Crystal	Case	Functional	Remark	Result
wurtzite AlN with Sc on 16.7% of the cation sites, with the dopants filling whole columns along c	stress-free, Al40Sc8N48 cell	r²SCAN+rVV10	-	V/N_cation 21.86 Å3; axial ratio c/a 1.569; mean internal coordinate u 0.3878
wurtzite-phase Al0.83Sc0.17N in which 2.08% vacancies on the cation sublattice are compensated by 2.08% vacancies on the nitrogen sublattice	cell relaxed to zero stress, single Al39Sc8N47 SQS, lowest-energy polarization inversion path found with no imposed uniformity, 48 f.u.	r²SCAN+rVV10	-	V/N_cation at the transition state 22.28 Å3; c/a (TS) 1.580; calculated band gap (at the transition state) 1.49 eV
wurtzite AlN co-doped with Mg (16.7% of cation sites) and Hf (16.7% of cation sites)	(0001)-oriented film at +1% biaxial strain, single Al32Mg8Hf8N48 special quasirandom structure	r²SCAN+rVV10	-	V/N_cation 23.02 Å3; axial ratio c/a 1.523; mean internal coordinate u 0.3949; average in-plane normal stress, (σ1 + σ2)/2, tension positive 3.1 GPa
polar Pca2₁ phase of Hf0.5Zr0.5O2 with 6.25 cat.% Ge	(111)-oriented film at -2% biaxial strain, single Hf15Zr15Ge2O64 special quasirandom structure	r²SCAN+rVV10	-	V/N_cation 32.69 Å3; average anion off-centring along the polar direction, relative to the fluorite sites 0.252 Å; average in-plane normal stress, (σ1 + σ2)/2, tension positive -8.3 GPa
t-phase ZrO2 (P42/nmc) with 6.25% Y (cation-site basis) and 1.56% compensating O vacancies (O-site basis)	Zr30Y2O63 SQS supercell, one configuration, matched to the polar phase's (001) plane at -1% biaxial strain, own lowest-energy orientation	r²SCAN+rVV10	-	V/N_cation 33.59 Å3; average in-plane normal stress, (σ1 + σ2)/2, tension positive -1.9 GPa
ZnO (wurtzite), Mg content 50% of cation sites	(0001)-oriented film at -1% biaxial strain, single Zn24Mg24O48 special quasirandom structure	r²SCAN+rVV10	-	V/N_cation 23.23 Å3; axial ratio c/a 1.615; mean internal coordinate u 0.3799; average in-plane normal stress, (σ1 + σ2)/2, tension positive -2.1 GPa
t-phase Hf0.5Zr0.5O2 (P42/nmc) with 6.25% Gd (cation-site basis) and 1.56% compensating O vacancies (O-site basis)	Hf15Zr15Gd2O63 SQS supercell, one configuration, matched to the polar phase's (111) plane at +3% biaxial strain, own lowest-energy orientation	r²SCAN+rVV10	the tetragonal cell is distorted, and is tetragonal only on average	V/N_cation 34.60 Å3; average in-plane normal stress, (σ1 + σ2)/2, tension positive 5.2 GPa
AlN in the B4 (wurtzite) structure	ε = -1% (biaxial), (0001) film, collective wurtzite-to-wurtzite inversion via the layered-hexagonal geometry	r²SCAN+rVV10	-	V/N_cation at the transition state 18.16 Å3; c/a (TS) 1.446; calculated band gap (at the transition state) 4.38 eV
t-phase Hf0.5Zr0.5O2 (P42/nmc) with 6.25% Ga (cation-site basis) and 1.56% compensating O vacancies (O-site basis)	Hf15Zr15Ga2O63 SQS supercell, one configuration, matched to the polar phase's (001) plane at -1% biaxial strain, own lowest-energy orientation	r²SCAN+rVV10	-	V/N_cation 32.78 Å3; average in-plane normal stress, (σ1 + σ2)/2, tension positive -3.4 GPa
wurtzite GaN with Li on 12.5% of the cation sites and Zr on 25% of the cation sites	stress-free, one quasi-random Ga30Zr12Li6N48 cell	r²SCAN+rVV10	-	V/N_cation 24.54 Å3; axial ratio c/a 1.535; mean internal coordinate u 0.3944
GaN (wurtzite), La content 16.7% of cation sites	(0001)-oriented film at 0% biaxial strain, single Ga40La8N48 special quasirandom structure	r²SCAN+rVV10	-	V/N_cation 25.33 Å3; axial ratio c/a 1.609; mean internal coordinate u 0.3801; average in-plane normal stress, (σ1 + σ2)/2, tension positive 0.0 GPa
antipolar orthorhombic Hf0.5Zr0.5O2 (space group Pbca) in which lanthanum and gallium substitute for 6.25% and 6.25% of the cations, respectively, and 3.12% of the oxygen sites are left empty to compensate	cell and ions relaxed to zero stress, single Hf14Zr14La2Ga2O62 SQS cell	r²SCAN+rVV10	-	V/N_cation 33.72 Å3
zirconium-doped zinc blende Al0.75Sc0.25N, 18.8% of cation sites, with vacancy compensation on 6.25% of cation sites	cell and ions relaxed to zero stress, single Al24Sc12Zr9N48 SQS cell	r²SCAN+rVV10	-	V/N_cation 24.48 Å3
wurtzite AlN co-doped with Zn (16.7% of cation sites) and Ta (8.33% of cation sites)	cell relaxed to zero stress, single Al36Zn8Ta4N48 SQS, lowest-energy polarization inversion path found with no imposed uniformity, 48 f.u.	r²SCAN+rVV10	-	V/N_cation at the transition state 22.21 Å3; c/a (TS) 1.610; calculated band gap (at the transition state) 1.99 eV
zinc blende Al0.67Sc0.33N with Mg on 6.25% of the cation sites and compensating vacancies on 2.08% of the N sites	stress-free, one quasi-random Al29Sc16Mg3N47 cell	r²SCAN+rVV10	-	V/N_cation 23.76 Å3
AlN (wurtzite), Gd content 41.7% of cation sites	zero pressure, single Al28Gd20N48 SQS realization, uniform (no nucleation or domain walls) switching through the layered hexagonal structure	r²SCAN+rVV10	4f levels left out	V/N_cation at the transition state 26.60 Å3; c/a (TS) 1.313; calculated band gap (at the transition state) 1.39 eV
layered hexagonal (held flat) Al0.75Sc0.25N with Zn on 18.8% of the cation sites and compensating vacancies on 6.25% of the N sites	stress-free, one quasi-random Al27Sc12Zn9N45 cell	r²SCAN+rVV10	-	V/N_cation 21.91 Å3; axial ratio c/a 1.245
polar orthorhombic (Pca21) ZrO2	(111) film at -1% biaxial strain	r²SCAN+rVV10	-	V/N_cation 33.50 Å3; average anion off-centring along the polar direction, relative to the fluorite sites 0.297 Å; average in-plane normal stress, (σ1 + σ2)/2, tension positive -4.0 GPa
polar orthorhombic ZrO2 (Pca2₁) with N on 3.12% of anion sites, charge-compensated by vacancies on 1.56% of O sites	(111)-oriented layer strained +2% along both in-plane axes, Zr32O61N2 cell	r²SCAN+rVV10	-	V/N_cation 34.75 Å3; average anion off-centring along the polar direction, relative to the fluorite sites 0.251 Å; average in-plane normal stress, (σ1 + σ2)/2, tension positive 6.2 GPa
wurtzite AlN co-doped with Ca (4.17% of cation sites) and V (2.08% of cation sites)	cell and ions relaxed to zero stress, single Al45Ca2VN48 SQS cell	r²SCAN+rVV10	-	V/N_cation 21.27 Å3; axial ratio c/a 1.595; mean internal coordinate u 0.3826
zinc blende ZnO with Li on 8.33% of the cation sites and Ga on 8.33% of the cation sites	stress-free, one quasi-random Zn40Li4Ga4O48 cell	r²SCAN+rVV10	-	V/N_cation 23.08 Å3
Al0.75Sc0.25N (wurtzite), La content 16.7% of cation sites	(0001) film biaxially strained by +1%, one Al28Sc12La8N48 SQS, P reversal in 48 f.u., lowest path found, path unconstrained	r²SCAN+rVV10	-	V/N_cation at the transition state 26.17 Å3; c/a (TS) 1.541; calculated band gap (at the transition state) 2.42 eV
AlN (wurtzite), Lu content 16.7% of cation sites	(0001)-oriented film at -1% biaxial strain, single Al40Lu8N48 special quasirandom structure	r²SCAN+rVV10	-	V/N_cation 22.21 Å3; axial ratio c/a 1.603; mean internal coordinate u 0.3827; average in-plane normal stress, (σ1 + σ2)/2, tension positive -3.9 GPa
polar orthorhombic (Pca21) ZrO2 with Ca on 3.12% of the cation sites and compensating vacancies on 1.56% of the O sites	fully relaxed, one Zr31CaO63 SQS, uniform shift-across (SA) switching path through Pbcm, O passing through the cation planes	r²SCAN+rVV10	-	V/N_cation at the transition state 33.27 Å3; calculated band gap (at the transition state) 3.67 eV
t-phase (P42/nmc) ZrO2 with Si dopants on 6.25% of cation sites filling adjacent cation planes in turn, planes normal to c in the polar phase	fully relaxed Zr30Si2O64 supercell	r²SCAN+rVV10	-	V/N_cation 33.29 Å3
polar orthorhombic (Pca21) HfO2 with Ce on 6.25% of the cation sites	(001) film at 0% biaxial strain, one quasi-random Hf30Ce2O64 cell, uniform polarization reversal with oxygen crossing the cation planes, through Pbcm	r²SCAN+rVV10	-	V/N_cation at the transition state 32.83 Å3; calculated band gap (at the transition state) 2.38 eV
t-phase ZrO2 (P42/nmc) with 3.12% Ba (cation-site basis) and 1.56% compensating O vacancies (O-site basis)	cell and ions relaxed to zero stress, single Zr31BaO63 SQS cell	r²SCAN+rVV10	-	V/N_cation 34.02 Å3
polar orthorhombic (Pca21) Hf0.5Zr0.5O2 with Sc on 6.25% of the cation sites and compensating vacancies on 1.56% of the O sites	(111) film at +1% biaxial strain, one quasi-random Hf15Zr15Sc2O63 cell, lowest unconstrained path found for polarization reversal in 32 formula units	r²SCAN+rVV10	-	V/N_cation at the transition state 33.68 Å3; calculated band gap (at the transition state) 4.38 eV
polar orthorhombic (Pca21) HfO2 with La on 6.25% of the cation sites and W on 3.12% of the cation sites	stress-free, one quasi-random Hf29La2WO64 cell, uniform polarization reversal with the polar and spacer layers swapping roles	r²SCAN+rVV10	another path to the same state is lower	V/N_cation at the transition state 35.81 Å3; calculated band gap (at the transition state) 3.36 eV
AlN (wurtzite), In content 8.33% of cation sites	(0001) thin film, in-plane biaxial strain -1%, one Al44In4N48 quasirandom supercell, homogeneous ferroelectric switching along the path through the planar h-BN-like configuration	r²SCAN+rVV10	-	V/N_cation at the transition state 19.17 Å3; c/a (TS) 1.476; calculated band gap (at the transition state) 3.56 eV
polar o-phase of HfO2 (Pca2₁)	(001)-oriented film at +2% biaxial strain, lowest unconstrained polarization-switching path found for 32 formula units	r²SCAN+rVV10	-	V/N_cation at the transition state 34.47 Å3; calculated band gap (at the transition state) 5.07 eV
polar orthorhombic (Pca21) Hf0.5Zr0.5O2 with Y on 6.25% of the cation sites and compensating vacancies on 1.56% of the O sites	(111) thin film, in-plane biaxial strain +3%, one Hf15Zr15Y2O63 quasirandom supercell, homogeneous ferroelectric switching along the Pbcm path in which O²⁻ penetrates the cation planes	r²SCAN+rVV10	-	V/N_cation at the transition state 34.47 Å3; calculated band gap (at the transition state) 3.93 eV